Calculated properties

Crystal & Space group & Theory & Result \\
\hline
FeCo$_{4}$Ga$_{5}$ & P4/mmm & r2SCAN meta-GGA & d$_{NN}$(Co–Ga) 2.47 Å; d$_{NN}$(Fe–Ga) 2.57 Å \\
La4NbN5 & I4 & r2SCAN meta-GGA & d$_{NN}$(Nb–N) 1.89 Å; d$_{NN}$(La–N) 2.47 Å \\
Ag$_{10}$In$_{3}$ & P6$_{3}$/m & r2SCAN meta-GGA & first-neighbor distance r(Ag–Ag) 2.92 Å; d$_{NN}$(Ag–In) 2.94 Å \\
AgSnTeSe$_{4}$ & Imma & r2SCAN+rVV10 & d$_{NN}$(Ag–Se) 2.62 Å; d$_{NN}$(Sn–Se) 2.79 Å; d$_{NN}$(Te–Se) 2.80 Å \\
Sc$_{6}$NiRh$_{5}$ & Immm & r2SCAN meta-GGA & d$_{NN}$(Sc–Ni) 2.76 Å; d$_{NN}$(Sc–Rh) 2.76 Å \\
BaCa3Pt & P-1 & r2SCAN+rVV10 & d$_{NN}$(Ca–Pt) 2.80 Å; d$_{NN}$(Ba–Pt) 2.96 Å \\
C$_{28}$H$_{26}$N$_{4}$O$_{6}$ & P$\bar{1}$ & r2SCAN+rVV10 & d$_{NN}$(H–N) 1.02 Å; d$_{NN}$(C–H) 1.07 Å; first-neighbor distance r(C–C) 1.21 Å; d$_{NN}$(C–O) 1.24 Å \\
TaIrCu & Imm2 & r2SCAN meta-GGA & d$_{NN}$(Ir–Cu) 2.70 Å; d$_{NN}$(Ta–Cu) 2.70 Å \\
Cs$_{3}$Ag$_{2}$PdF$_{9}$ & P$\bar{3}$m1 & r2SCAN meta-GGA & d$_{NN}$(Pd–F) 2.01 Å; d$_{NN}$(Ag–F) 2.27 Å; d$_{NN}$(Cs–F) 3.01 Å \\
HfZr$_{2}$Pd & P4/mmm & r2SCAN meta-GGA & d$_{NN}$(Zr–Pd) 2.90 Å; d$_{NN}$(Hf–Zr) 3.11 Å \\
arsenic mononitride & Cm & r2SCAN+rVV10 & first-neighbor distance r(N–N) 1.09 Å; first-neighbor distance r(As–As) 2.47 Å \\
Sr3SnBr8 & C222 & r2SCAN+rVV10 & d$_{NN}$(Sn–Br) 2.98 Å; d$_{NN}$(Sr–Br) 3.02 Å \\
Er$_{3}$Si$_{3}$O$_{10}$F & P2$_{1}$/c & r2SCAN meta-GGA & d$_{NN}$(Si–O) 1.61 Å; d$_{NN}$(Er–F) 2.20 Å; d$_{NN}$(Er–O) 2.20 Å \\
Na$_{3}$Mn$_{2}$ZrTe$_{6}$ & C2/m & r2SCAN+rVV10 & d$_{NN}$(Mn–Te) 2.87 Å; d$_{NN}$(Zr–Te) 2.91 Å; d$_{NN}$(Na–Te) 3.16 Å \\
Rb$_{2}$SmHoTe$_{4}$ & P2/m & r2SCAN+rVV10 & d$_{NN}$(Ho–Te) 3.09 Å; d$_{NN}$(Sm–Te) 3.14 Å; d$_{NN}$(Rb–Te) 3.59 Å \\
KCuPaS4 & P21/m & r2SCAN meta-GGA & d$_{NN}$(Cu–S) 2.24 Å; d$_{NN}$(Pa–S) 2.56 Å; d$_{NN}$(K–S) 3.14 Å \\
Ce$_{3}$FeAlS$_{7}$ & P6$_{3}$ & r2SCAN meta-GGA & d$_{NN}$(Al–S) 2.22 Å; d$_{NN}$(Fe–S) 2.50 Å; d$_{NN}$(Ce–S) 2.86 Å \\
HfZr$_{3}$Ge$_{2}$ & Fmm2 & r2SCAN meta-GGA & first-neighbor distance r(Ge–Ge) 2.69 Å; d$_{NN}$(Hf–Ge) 2.84 Å; d$_{NN}$(Zr–Ge) 2.84 Å \\
KHg(SCN)$_{3}$ & P2$_{1}$/m & r2SCAN meta-GGA & d$_{NN}$(C–N) 1.17 Å; d$_{NN}$(C–S) 1.65 Å; d$_{NN}$(Hg–S) 2.44 Å; d$_{NN}$(K–N) 2.92 Å \\
MnRh$_{6}$Ga$_{5}$ & Cmmm & r2SCAN meta-GGA & d$_{NN}$(Rh–Ga) 2.57 Å; d$_{NN}$(Mn–Rh) 2.63 Å \\
LaYCo$_{4}$P$_{4}$ & P4/mmm & r2SCAN meta-GGA & d$_{NN}$(Co–P) 2.21 Å; d$_{NN}$(Y–P) 2.98 Å; d$_{NN}$(La–P) 3.15 Å \\
MgZrIrPt & F-43m & r2SCAN meta-GGA & d$_{NN}$(Mg–Ir) 2.80 Å; d$_{NN}$(Mg–Pt) 2.80 Å; d$_{NN}$(Zr–Ir) 2.80 Å \\
PdInIrO$_{6}$ & P$\bar{3}$1c & r2SCAN meta-GGA & d$_{NN}$(Ir–O) 1.95 Å; d$_{NN}$(Pd–O) 2.00 Å; d$_{NN}$(In–O) 2.19 Å \\
NpHI2 & Cm & r2SCAN+rVV10 & d$_{NN}$(Np–H) 2.35 Å; d$_{NN}$(H–I) 3.18 Å \\